Calculated properties

## monoclinic ZrO2 [P21/c], Cl on O's site next to a vacancy of O, charge -2, spin 1/2, on the O site with 4 Zr at a mean 2.21 Å and the O site with 3 Zr at a mean 2.09 Å, about C1 symmetry
DD-PBE0 on HSE06 geometries results
total net spin on chlorine atoms: 0.01 electrons
total net spin on oxygen atoms: 0.26 electrons
total net spin on zirconium atoms: 0.73 electrons

## diamond cubic silicon, substitutional chlorine, charge state +2, total spin 1/2, approximate point group C2v
PBEsol on HSE06 geometries results
remark: another electronic state than HSE06's
total net spin on chlorine atoms: 0.02 electrons
total net spin on silicon atoms: 0.98 electrons